Relaxed structures from a DFT study of interstitial H at the Ga core of the perfect 60° dislocation in GaAs (F-43m)

They can include metastable forms and reference structures, such as a clean host or a free molecule. Learned potentials proposed many of the starting structures, and made any amorphous part.

The defect in the perfect supercell (As288Ga288H, charge -1), relaxed in r2SCAN:
577
Lattice="20.8284 -19.6372 0 20.8284 19.6372 0 0 0 16.0337" pbc="T T T"
As 20.828 -17.181 0.002
Ga 23.135 -16.36 0.001
As 16.192 -13.915 0.004
As 23.139 -13.905 0.001
Ga 18.504 -13.094 0.001
Ga 25.451 -13.088 0.001
As 11.565 -10.634 0.001
As 18.507 -10.637 0.001
As 25.452 -10.633 0.001
Ga 13.879 -9.818 0.002
Ga 20.82 -9.818 0.001
Ga 27.766 -9.814 0.001
As 13.879 -7.362 0.001
As 20.821 -7.363 0.001
As 27.766 -7.361 0.001
Ga 9.251 -6.543 0.001
Ga 16.193 -6.545 0.001
Ga 23.136 -6.545 0.001
Ga 30.081 -6.539 0.002
As 9.251 -4.088 0.001
As 16.193 -4.09 0.001
As 23.136 -4.091 0.001
As 30.085 -4.086 0.004
Ga 4.621 -3.271 0
Ga 11.565 -3.27 0.001
Ga 18.508 -3.272 0.001
Ga 25.451 -3.272 0.002
Ga 32.405 -3.265 0.004
As 4.626 -0.816 0.001
As 11.566 -0.816 0.001
As 18.507 -0.817 0.001
As 25.45 -0.817 0.001
As 32.367 -0.81 0.009
Ga 6.937 0.002 0.002
Ga 13.88 0.003 0.001
Ga 20.822 0 0.001
Ga 27.767 -0.001 0.003
As 6.937 2.457 0.001
As 13.88 2.457 0.001
As 20.824 2.454 0.001
As 27.769 2.455 0.002
As 34.692 2.479 0.009
Ga 9.25 3.275 0.001
Ga 16.195 3.275 0.001
Ga 23.139 3.272 0.001
Ga 30.088 3.268 0.008
Ga 37.02 3.262 0.004
As 9.25 5.728 0.001
As 16.195 5.729 0.001
As 23.139 5.727 0.001
As 30.081 5.726 0.002
Ga 11.564 6.547 0.001
Ga 18.511 6.545 0.002
Ga 25.454 6.545 0.002
Ga 32.396 6.547 0.003
As 11.564 8.999 0.001
As 18.51 8.997 0.001
As 25.453 9 0.001
Ga 13.878 9.82 0.001
Ga 20.823 9.82 0
Ga 27.767 9.819 0.001
As 13.882 12.269 0.002
As 20.823 12.274 0
As 27.766 12.274 0.001
Ga 23.136 13.094 0
As 23.137 15.548 0
H 36.893 -1.544 0.241
As 36.102 -0.985 1.598
Ga 19.666 -16.356 2.006
As 19.669 -13.902 2.005
As 26.607 -13.909 2.006
Ga 15.035 -13.092 2.008
Ga 21.98 -13.087 2.006
As 15.036 -10.635 2.006
As 21.98 -10.633 2.006
As 28.92 -10.637 2.006
Ga 10.409 -9.816 2.005
Ga 17.35 -9.818 2.006
Ga 24.294 -9.816 2.006
Ga 31.234 -9.819 2.006
As 10.408 -7.36 2.005
As 17.35 -7.363 2.005
As 24.294 -7.362 2.006
As 31.232 -7.368 2.005
Ga 12.722 -6.544 2.005
Ga 19.664 -6.545 2.005
Ga 26.608 -6.543 2.006
Ga 33.545 -6.547 2.006
As 5.78 -4.089 2.004
As 12.722 -4.089 2.005
As 19.665 -4.09 2.005
As 26.608 -4.089 2.006
As 33.529 -4.099 2.024
Ga 35.867 -3.374 2.006
Ga 8.093 -3.27 2.005
Ga 15.036 -3.271 2.005
Ga 21.979 -3.273 2.006
Ga 28.924 -3.269 2.009
As 1.158 -0.815 2.004
As 8.096 -0.815 2.005
As 15.037 -0.816 2.005
As 21.978 -0.818 2.005
As 28.917 -0.816 2.009
Ga 3.467 0 2.007
Ga 10.409 0.003 2.005
Ga 17.351 0.001 2.005
Ga 24.293 -0.001 2.006
Ga 31.236 -0.01 2.042
Ga 38.276 0.034 2.006
As 3.465 2.455 2.005
As 10.409 2.457 2.005
As 17.352 2.456 2.005
As 24.296 2.454 2.005
As 31.243 2.452 2.01
As 38.181 2.48 2.023
Ga 5.777 3.274 2.006
Ga 12.723 3.276 2.006
Ga 19.667 3.272 2.005
Ga 26.613 3.271 2.007
Ga 33.561 3.278 2.042
As 12.723 5.73 2.006
As 19.668 5.726 2.005
As 26.611 5.727 2.005
As 33.548 5.734 2.009
Ga 8.092 6.547 2.006
Ga 15.038 6.549 2.006
Ga 21.982 6.546 2.005
Ga 28.927 6.544 2.007
As 15.038 9.001 2.005
As 21.981 9 2.005
As 28.924 9.001 2.005
Ga 17.355 9.818 2.008
Ga 24.295 9.819 2.005
As 17.351 12.267 2.004
As 24.295 12.274 2.004
Ga 19.662 13.094 2.005
Ga 26.608 13.093 2.005
As 19.665 15.547 2.001
Ga 21.977 16.368 2.005
Ga 34.841 -0.093 3.762
As 20.822 -17.182 4.01
Ga 23.133 -16.365 4.01
As 16.191 -13.904 4.014
As 23.136 -13.909 4.01
Ga 18.504 -13.092 4.01
Ga 25.449 -13.091 4.01
As 11.564 -10.63 4.011
As 18.508 -10.635 4.01
As 25.45 -10.636 4.01
Ga 13.879 -9.817 4.01
Ga 20.821 -9.817 4.01
Ga 27.764 -9.816 4.01
As 13.879 -7.361 4.009
As 20.822 -7.362 4.01
As 27.764 -7.363 4.01
Ga 9.251 -6.542 4.009
Ga 16.193 -6.544 4.01
Ga 23.136 -6.545 4.01
Ga 30.079 -6.541 4.01
As 9.252 -4.088 4.009
As 16.194 -4.089 4.009
As 23.135 -4.091 4.01
As 30.075 -4.089 4.014
As 37.021 -4.102 4.036
Ga 4.622 -3.272 4.009
Ga 11.565 -3.27 4.009
Ga 18.508 -3.272 4.01
Ga 25.451 -3.272 4.01
Ga 32.378 -3.238 4.021
As 4.628 -0.817 4.011
As 11.567 -0.815 4.009
As 18.507 -0.817 4.009
As 25.446 -0.818 4.011
As 32.43 -0.797 4.019
As 39.347 -0.812 4.036
Ga 0.001 -0.002 4.015
Ga 6.939 0.002 4.01
Ga 13.88 0.003 4.009
Ga 20.822 0 4.009
Ga 27.762 -0.003 4.014
As 34.702 2.414 4.019
As 6.938 2.457 4.01
As 13.88 2.457 4.01
As 20.824 2.454 4.009
As 27.768 2.454 4.011
Ga 9.251 3.276 4.01
Ga 16.195 3.275 4.01
Ga 23.139 3.272 4.009
Ga 30.087 3.269 4.012
Ga 36.985 3.277 4.021
As 9.252 5.73 4.01
As 16.195 5.728 4.01
As 23.139 5.727 4.009
As 30.082 5.727 4.011
Ga 11.566 6.549 4.01
Ga 18.511 6.544 4.01
Ga 25.455 6.545 4.009
Ga 32.396 6.552 4.014
As 11.566 9.002 4.01
As 18.512 8.996 4.011
As 25.453 9 4.008
Ga 13.881 9.823 4.01
Ga 20.824 9.819 4.009
Ga 27.767 9.819 4.009
As 13.881 12.275 4.011
As 20.823 12.273 4.008
As 27.766 12.274 4.008
Ga 16.2 13.087 4.015
Ga 23.137 13.093 4.008
As 23.138 15.547 4.008
Ga 18.503 16.369 4.002
Ga 19.654 -16.37 6.013
As 19.662 -13.912 6.013
As 26.608 -13.907 6.014
Ga 15.031 -13.087 6.015
Ga 21.975 -13.093 6.014
As 15.035 -10.631 6.016
As 21.977 -10.637 6.014
As 28.923 -10.634 6.014
Ga 10.408 -9.813 6.014
Ga 17.349 -9.817 6.014
Ga 24.291 -9.819 6.014
Ga 31.238 -9.812 6.014
As 10.408 -7.359 6.013
As 17.35 -7.362 6.014
As 24.292 -7.364 6.014
As 31.239 -7.359 6.014
Ga 12.722 -6.543 6.013
Ga 19.664 -6.545 6.014
Ga 26.606 -6.544 6.014
Ga 33.553 -6.532 6.013
As 5.782 -4.09 6.012
As 12.723 -4.088 6.013
As 19.664 -4.09 6.014
As 26.604 -4.091 6.016
As 33.553 -4.081 6.012
Ga 8.095 -3.27 6.013
Ga 15.037 -3.271 6.014
Ga 21.979 -3.273 6.014
Ga 28.917 -3.268 6.016
Ga 35.866 -3.239 6.029
As 1.161 -0.819 6.016
As 8.098 -0.815 6.014
As 15.037 -0.816 6.013
As 21.976 -0.819 6.014
As 28.912 -0.816 6.021
As 35.839 -0.799 5.969
Ga 3.471 0.001 6.015
Ga 10.41 0.003 6.014
Ga 17.351 0.001 6.013
Ga 24.291 -0.001 6.015
Ga 31.238 -0.011 5.994
Ga 38.148 -0.011 6.029
As 3.466 2.456 6.014
As 10.409 2.458 6.014
As 17.352 2.455 6.014
As 24.295 2.454 6.014
As 31.244 2.451 6.013
As 38.172 2.451 6.012
Ga 5.779 3.275 6.014
Ga 12.723 3.276 6.014
Ga 19.668 3.272 6.014
Ga 26.611 3.271 6.013
Ga 33.562 3.277 5.994
As 12.724 5.73 6.014
As 19.668 5.725 6.014
As 26.61 5.727 6.013
As 33.545 5.738 6.021
Ga 8.094 6.549 6.014
Ga 15.038 6.549 6.014
Ga 21.983 6.545 6.013
Ga 28.926 6.545 6.013
As 15.038 9.002 6.014
As 21.982 8.999 6.012
As 28.924 9.001 6.013
Ga 17.355 9.815 6.016
Ga 24.296 9.819 6.013
As 17.357 12.265 6.016
As 24.296 12.273 6.012
Ga 19.667 13.095 6.012
Ga 26.609 13.092 6.013
As 19.664 15.549 6.009
Ga 21.978 16.364 6.012
As 20.82 -17.183 8.017
Ga 23.133 -16.366 8.018
As 16.19 -13.911 8.018
As 23.135 -13.91 8.018
Ga 18.503 -13.095 8.017
Ga 25.449 -13.09 8.018
As 11.562 -10.625 8.021
As 18.506 -10.638 8.018
As 25.451 -10.636 8.018
Ga 13.878 -9.814 8.019
Ga 20.819 -9.82 8.018
Ga 27.765 -9.815 8.018
As 13.879 -7.36 8.019
As 20.82 -7.364 8.018
As 27.766 -7.362 8.018
Ga 9.251 -6.542 8.018
Ga 16.193 -6.544 8.018
Ga 23.134 -6.546 8.018
Ga 30.081 -6.539 8.017
As 9.252 -4.087 8.017
As 16.193 -4.089 8.018
As 23.133 -4.092 8.019
As 30.081 -4.086 8.018
As 37.024 -4.091 8.019
Ga 4.624 -3.272 8.016
Ga 11.566 -3.27 8.018
Ga 18.507 -3.272 8.018
Ga 25.447 -3.272 8.02
Ga 32.398 -3.264 8.015
As 4.629 -0.817 8.018
As 11.568 -0.815 8.017
As 18.506 -0.818 8.018
As 25.44 -0.818 8.022
As 32.396 -0.812 8.009
As 39.338 -0.818 8.019
Ga 6.941 0.003 8.018
Ga 13.881 0.003 8.018
Ga 20.821 -0.001 8.018
Ga 27.755 -0.002 8.018
Ga 34.724 -0.01 7.986
Ga 41.65 -0.002 8.016
As 6.938 2.457 8.018
As 13.881 2.457 8.018
As 20.824 2.452 8.018
As 27.766 2.455 8.018
As 34.703 2.452 8.009
Ga 9.251 3.276 8.018
Ga 16.195 3.275 8.018
Ga 23.139 3.272 8.018
Ga 30.086 3.269 8.011
Ga 37.016 3.267 8.015
As 9.252 5.731 8.018
As 16.196 5.728 8.018
As 23.139 5.726 8.017
As 30.081 5.728 8.018
Ga 18.512 6.543 8.018
Ga 25.454 6.545 8.017
Ga 11.566 6.55 8.018
Ga 32.392 6.557 8.018
As 11.567 9.004 8.018
As 18.513 8.995 8.018
As 25.453 9 8.017
Ga 13.882 9.825 8.018
Ga 20.826 9.819 8.017
Ga 27.768 9.819 8.017
As 13.881 12.277 8.017
As 20.826 12.273 8.015
As 27.767 12.274 8.017
Ga 16.198 13.095 8.016
Ga 23.139 13.091 8.017
As 23.139 15.546 8.015
Ga 18.508 16.366 8.017
Ga 19.66 -16.369 10.023
As 19.663 -13.912 10.022
As 26.608 -13.908 10.022
Ga 15.035 -13.093 10.021
Ga 21.976 -13.093 10.022
As 15.035 -10.636 10.023
As 21.978 -10.637 10.022
As 28.923 -10.634 10.022
Ga 10.407 -9.81 10.024
Ga 17.349 -9.819 10.022
Ga 24.292 -9.818 10.022
Ga 31.238 -9.813 10.022
As 10.407 -7.356 10.024
As 17.349 -7.364 10.022
As 24.293 -7.363 10.022
As 31.239 -7.359 10.022
Ga 12.722 -6.542 10.023
Ga 19.663 -6.546 10.022
Ga 26.608 -6.544 10.022
Ga 33.555 -6.538 10.023
As 5.783 -4.09 10.02
As 12.722 -4.088 10.023
As 19.663 -4.091 10.023
As 26.608 -4.09 10.023
As 33.554 -4.085 10.022
Ga 8.096 -3.27 10.021
Ga 15.036 -3.271 10.022
Ga 21.977 -3.273 10.023
Ga 28.924 -3.27 10.022
Ga 35.872 -3.268 10.022
As 1.157 -0.818 10.018
As 8.101 -0.815 10.02
As 15.037 -0.816 10.023
As 21.974 -0.819 10.024
As 28.919 -0.816 10.019
As 35.864 -0.816 10.002
Ga 3.469 0 10.02
Ga 10.412 0.003 10.021
Ga 17.351 0.001 10.023
Ga 24.287 0 10.024
Ga 31.239 -0.003 10.014
Ga 38.178 -0.007 10.022
As 3.466 2.455 10.022
As 10.41 2.458 10.022
As 17.352 2.455 10.022
As 24.294 2.455 10.023
As 31.238 2.455 10.019
As 38.176 2.452 10.022
Ga 5.778 3.275 10.022
Ga 12.724 3.277 10.022
Ga 19.668 3.27 10.022
Ga 26.611 3.272 10.021
Ga 33.555 3.273 10.014
As 12.724 5.731 10.022
As 19.67 5.722 10.02
As 26.609 5.728 10.022
As 33.548 5.731 10.019
Ga 8.094 6.549 10.022
Ga 15.039 6.549 10.022
Ga 21.983 6.544 10.021
Ga 28.924 6.545 10.021
As 15.039 9.002 10.022
As 21.983 8.998 10.02
As 28.923 9.002 10.022
Ga 17.355 9.818 10.02
Ga 24.297 9.818 10.021
As 17.355 12.27 10.018
As 24.298 12.272 10.02
Ga 19.668 13.092 10.02
Ga 26.61 13.092 10.021
As 19.669 15.545 10.019
Ga 21.981 16.364 10.02
As 20.822 -17.184 12.027
Ga 23.134 -16.366 12.027
As 16.192 -13.911 12.027
As 23.135 -13.91 12.027
Ga 18.505 -13.094 12.027
Ga 25.449 -13.09 12.026
As 11.564 -10.632 12.025
As 18.507 -10.637 12.026
As 25.451 -10.635 12.026
Ga 13.879 -9.818 12.027
Ga 20.82 -9.819 12.026
Ga 27.765 -9.815 12.026
As 13.879 -7.362 12.027
As 20.821 -7.364 12.026
As 27.766 -7.361 12.027
Ga 9.25 -6.541 12.028
Ga 16.193 -6.545 12.027
Ga 23.136 -6.545 12.026
Ga 30.082 -6.541 12.027
As 9.251 -4.086 12.027
As 16.193 -4.09 12.027
As 23.136 -4.091 12.027
As 30.081 -4.087 12.027
As 37.026 -4.095 12.024
Ga 4.626 -3.272 12.024
Ga 11.565 -3.27 12.027
Ga 18.507 -3.272 12.027
Ga 25.451 -3.272 12.027
Ga 32.398 -3.266 12.028
As 4.635 -0.817 12.02
As 11.567 -0.815 12.027
As 18.506 -0.818 12.028
As 25.447 -0.818 12.025
As 32.391 -0.813 12.021
As 39.342 -0.818 12.024
Ga 6.944 0.003 12.023
Ga 13.88 0.003 12.027
Ga 20.82 -0.001 12.028
Ga 27.763 0 12.023
Ga 34.714 -0.003 11.999
As 6.939 2.458 12.026
As 13.88 2.456 12.026
As 20.824 2.454 12.027
As 27.766 2.455 12.025
As 34.703 2.457 12.021
Ga 9.252 3.277 12.026
Ga 16.195 3.274 12.026
Ga 23.139 3.272 12.027
Ga 30.084 3.271 12.024
Ga 37.018 3.268 12.028
As 9.252 5.731 12.026
As 16.195 5.728 12.026
As 23.138 5.727 12.027
As 30.08 5.728 12.025
Ga 18.512 6.54 12.023
Ga 25.453 6.545 12.027
Ga 32.394 6.55 12.023
Ga 11.566 6.55 12.026
As 11.567 9.004 12.027
As 18.514 8.99 12.02
As 25.453 9 12.027
Ga 13.883 9.824 12.027
Ga 20.826 9.817 12.024
Ga 27.767 9.819 12.027
As 13.883 12.276 12.027
As 20.827 12.27 12.022
As 27.766 12.274 12.027
Ga 16.201 13.091 12.023
Ga 23.14 13.091 12.023
As 23.143 15.545 12.022
Ga 18.511 16.364 12.025
Ga 20.827 19.633 12.023
Ga 19.663 -16.368 14.034
As 19.664 -13.911 14.031
As 26.609 -13.907 14.03
Ga 15.037 -13.093 14.033
Ga 21.977 -13.092 14.031
As 15.036 -10.636 14.031
As 21.979 -10.636 14.031
As 28.923 -10.634 14.031
Ga 10.409 -9.816 14.031
Ga 17.349 -9.818 14.031
Ga 24.292 -9.817 14.031
Ga 31.238 -9.814 14.031
As 10.408 -7.361 14.031
As 17.35 -7.363 14.031
As 24.293 -7.363 14.031
As 31.239 -7.36 14.031
Ga 12.722 -6.544 14.031
Ga 19.664 -6.545 14.031
Ga 26.608 -6.544 14.031
Ga 33.555 -6.541 14.034
As 5.781 -4.089 14.03
As 12.722 -4.089 14.031
As 19.664 -4.09 14.031
As 26.608 -4.09 14.031
As 33.556 -4.088 14.031
Ga 8.093 -3.269 14.031
Ga 15.036 -3.271 14.031
Ga 21.979 -3.273 14.031
Ga 28.925 -3.272 14.033
Ga 35.876 -3.267 14.033
As 1.177 -0.818 14.017
As 8.096 -0.815 14.031
As 15.036 -0.817 14.031
As 21.978 -0.818 14.031
As 28.916 -0.817 14.027
As 35.862 -0.815 13.983
Ga 3.481 0.001 14.023
Ga 10.409 0.003 14.031
Ga 17.35 0.001 14.031
Ga 24.294 0 14.031
Ga 31.231 -0.002 14.028
Ga 38.179 -0.01 14.033
As 3.468 2.457 14.03
As 10.409 2.457 14.031
As 17.352 2.456 14.031
As 24.296 2.455 14.031
As 31.237 2.456 14.03
As 38.179 2.45 14.031
Ga 5.779 3.276 14.03
Ga 12.723 3.275 14.031
Ga 19.667 3.272 14.031
Ga 26.613 3.271 14.032
Ga 33.551 3.281 14.028
As 12.723 5.729 14.031
As 19.667 5.726 14.031
As 26.61 5.727 14.031
As 33.548 5.735 14.027
Ga 8.094 6.549 14.03
Ga 15.037 6.548 14.03
Ga 21.982 6.546 14.031
Ga 28.926 6.544 14.031
As 15.038 8.999 14.03
As 21.981 9 14.03
As 28.924 9 14.031
Ga 17.358 9.805 14.023
Ga 24.295 9.819 14.03
As 17.361 12.25 14.017
As 24.295 12.274 14.03
Ga 19.668 13.09 14.025
Ga 26.608 13.093 14.03
As 19.672 15.543 14.026
Ga 21.983 16.365 14.024
As 37.037 -4.134 16.014
As 39.382 -0.816 16.014
Ga 0.018 -0.003 16.015
Ga 34.663 0.033 15.953
Ga 16.206 13.071 16.015
Ga 18.504 16.368 16.028
